Calculations on Be4SO7 (F-43m) with PBEsol (remark: doubtful) yield a hole eff. mass (directional harmonic avg.) of 1.395 m₀.

With r2SCAN+rVV10+SOC, we obtain for SrCd4Se2S3 (Immm) a hole eff. mass (directional harmonic avg.) of 0.484 m₀.

With mBEEF, we obtain for Pb3Sn3Se2Te4 (C2/m) a hole eff. mass (directional harmonic avg.) of 0.075 m₀.

With LDA, we obtain for In2Ga5P3As4 (R3m) (remark: doubtful: the gap is so narrow that the bands may be inverted) a hole eff. mass (directional harmonic avg.) of 0.063 m₀.

With optB86b-vdW, we obtain for Pb6STe5 (P-3m1) a hole eff. mass (directional harmonic avg.) of 0.136 m₀.

Calculations on Rb2Li2SiO4 (C2/m) with PBEsol yield a hole eff. mass (directional harmonic avg.) of 1.940 m₀, a modulus of rigidity (Hill average) of 37.16 GPa, a Young's modulus (Voigt–Reuss–Hill average) of 95.59 GPa, a Hill-averaged Poisson ratio of 0.286 and a longitudinal wave velocity of the polycrystalline aggregate of 5.304 km s⁻¹.

Calculations on Hf2Se4BrCl3 (P1) with HSE06+D3(BJ) yield a hole eff. mass (directional harmonic avg.) of 2.383 m₀, a maximum zone-centre vibrational frequency of the computational cell of 329.8 cm⁻¹ and an enthalpy of mixing ΔH_mix from the P-1 end members HfSe2Cl2 and HfSe2Br2 of 0.640 meV per atom.

With r2SCAN, we obtain for LuGa2N3 (Imm2) a hole eff. mass (directional harmonic avg.) of 1.334 m₀.

Calculations on CsKH2I4 (I422) with vdW-DF-cx yield a hole eff. mass (directional harmonic avg.) of 0.853 m₀, a modulus of rigidity (Hill average) of 3.15 GPa, a Young's modulus (Voigt–Reuss–Hill average) of 8.66 GPa, an elastic stiffness constant C11 of 20.13 GPa and an elastic stiffness constant C12 of 12.12 GPa.

Calculations on La4YLiS8 (I-4) with r2SCAN yield a hole eff. mass (directional harmonic avg.) of 0.856 m₀ and a maximum zone-centre vibrational frequency of the computational cell of 299.6 cm⁻¹.

Calculations on Ca4MgTe5 (R-3m) with PBEsol yield a hole eff. mass (directional harmonic avg.) of 0.342 m₀, a modulus of rigidity (Hill average) of 25.45 GPa, a Young's modulus (Voigt–Reuss–Hill average) of 63.57 GPa, an elastic stiffness constant C11 of 73.27 GPa and an elastic stiffness constant C12 of 24.01 GPa.

Calculations on RbK2H2F (I4/mmm) with LDA yield a hole eff. mass (directional harmonic avg.) of 0.998 m₀.

With r2SCAN, we obtain for Sr2Ca3Bi2O2 (P-4m2) a hole eff. mass (directional harmonic avg.) of 0.231 m₀, a maximum zone-centre vibrational frequency of the computational cell of 428.2 cm⁻¹ and an enthalpy of mixing ΔH_mix from the P4/mmm end members Sr5Bi2O2 and Ca5Bi2O2 of 12.31 meV per atom.

With r2SCAN+rVV10, we obtain for MgPb2SnTe4 (P2/m) (remark: doubtful: the gap is so narrow that the bands may be inverted) a hole eff. mass (directional harmonic avg.) of 0.058 m₀.

Calculations on Cs2TeCl2Br4 (I4/mmm) with r2SCAN yield a hole eff. mass (directional harmonic avg.) of 1.448 m₀, a modulus of rigidity (Hill average) of 6.59 GPa, a Young's modulus (Voigt–Reuss–Hill average) of 16.63 GPa, a Hill-averaged Poisson ratio of 0.261 and a longitudinal wave velocity of the polycrystalline aggregate of 2.255 km s⁻¹.

Calculations on Ca4As2HBr (R-3m) with PBEsol yield a hole eff. mass (directional harmonic avg.) of 0.695 m₀, a modulus of rigidity (Hill average) of 17.84 GPa, a Young's modulus (Voigt–Reuss–Hill average) of 45.11 GPa, an elastic stiffness constant C11 of 68.67 GPa and an elastic stiffness constant C12 of 27.94 GPa.